DFT results

crystal  space group  system  method  remark  result
RhAl (rhodium aluminide)  Pm-3m, no. 221  calcium atom occupying an aluminum lattice site  PBEsol on r²SCAN geometries  not checked against measurements  dissolution energy of Ca with elemental bulk Ca and Al as reference states 2.01 eV
C54-TiSi2(001), restructured from the clean surface, after adsorbing 7.7 Br per nm²  -  reaction HBr(g) → Br(surface) + 1/2 H2(g), 1.57 nm² cell  r²SCAN+rVV10  not checked against measurements; a rebuilt layer, which a real surface needn't reach  ΔE_r averaged over coverage from 0 to this value -1.59 eV
hydroxylated rutile SnO2(110) with 4.7 on-top OH and 4.7 bridging OH per square nanometre  -  reaction O-H* + SnMe4 → O-SnMe3* + CH4 (first ligand exchange), 1.29 nm² cell  r²SCAN+rVV10  this method missed its lab check on barriers; sensitive to the slab's thickness  forward reaction barrier from the adsorbed state 1.19 eV; transition state energy with respect to the isolated reactants 0.71 eV; reverse reaction barrier relative to the adsorbed product state 2.01 eV; overall activation energy, largest rise from any state to a later one, with desorption included 1.19 eV
amorphous multicomponent oxide with In, Ga and Zn cations in a mole ratio of 1:2:1  -  Zn atom (with a share of the trapped electrons; neighbours O at 2.06 and 2.06 Å; nearest metal Ga at 2.95 Å; 4.62 Å from the defect) at an O vacancy holding one H (charge -1; as H on metal; the missing O was bonded to 2 In, 1 Ga and 1 Zn; nearest metals Zn at 1.9 Å, In at 2.3 Å, In at 2.3 Å, Ga at 2.5 Å and In at 3.4 Å)  DFT-r2SCAN  such values missed their lab check; a learned potential made the glass; it may ionize in a larger cell; metals trap two of the electrons, and in HSE06 such forms are almost never as stable as charge +1  ⁶⁷Zn quadrupolar coupling constant C_Q 28.8 MHz; asymmetry parameter η of the electric field gradient tensor 0.27